With SCAN+rVV10, we obtain for YSc3C2Te2 (P3m1) (remark: doubtful: it includes the strain energy of another functional's geometry) a formation enthalpy of -1.02 eV/atom.
With WC, we obtain for TaNbN₂ (Pmm2) (remark: doubtful: it includes the strain energy of another functional's geometry) a formation enthalpy of -1.33 eV/atom.
With r2SCAN-L, we obtain for NiAg₂Sn₂ (P6̄m2) a formation enthalpy of 0.02 eV/atom.
With r2SCAN meta-GGA, we obtain for RbAuSe (Cmcm) a formation enthalpy of -0.87 eV/atom.
With RPA@r2SCAN, we obtain for TaRhNiCu (I4̄m2) a formation enthalpy of -0.34 eV/atom.
With PET-MAD-S 1.6 (machine-learned potential), we obtain for BaScAgTe₃ (Cmcm) a formation enthalpy of -1.38 eV/atom.
Calculations on PtIrSi (P4/nmm) with DFT (PBEsol) yield a formation enthalpy of -0.48 eV/atom.
With r2SCAN+D3(BJ), we obtain for C4O6 (P21/c) a formation enthalpy of -0.77 eV/atom.